Computed values

DFT (LDA) run on NaCl (110), 9.9 Å thick film finished: calculated Eg = 4.13 eV; vs measured: bulk NaCl (Fm-3m): band gap 9.1 eV
DFT-PBE run on cubic In4PN3 in P-43m, neutral vacant N site (Vac_N), 32-atom host supercell (remark: doubtful: the moment doesn't fit the electron count, so bands are partly filled on this k-mesh) finished: M_tot per cell = 0.850 Bohr magnetons, maximum atom-resolved spin moment = 0.040 Bohr magnetons
DFT-r2SCAN run on Ti3CN2 in C2/m finished: D(E) averaged from about 0.4 eV below to about 0.4 eV above EF = 0.346 states/eV per atom
DFT-PBE run on β1-NiZn (110), 9.6 Å thick film finished: work function φ = 4.44 eV
r2SCAN+D3(BJ) run on trigonal ordered Ga0.5Al0.5P0.5As0.5 in P3m1, Ga-site In (In_Ga) (next to 3 As and 1 P), 1 of 8 replaced (remark: doubtful: it includes the strain energy of another functional's geometry) finished: substitution energy = 0.51 eV
DFT-PBE run on tetragonal YScInN3 (110) in I4mm, 4.7 Å thick film finished: average nearest-neighbor distance ⟨dNN⟩ = 2.223 Å, z_max − z_min of the slab's atomic positions = 2.438 Å, shortest interatomic distance = 2.095 Å
DFT-PBEsol run on BaZnOS in Cmcm, (100) surface, 7.8 Å film finished: γ_surf = 0.77 J/m²
MACE-MPA-0 (machine-learned potential) run on antiperovskite Sr3PbO finished: largest normal-mode wavenumber at the simulation cell's Brillouin-zone center = 211.4 cm-1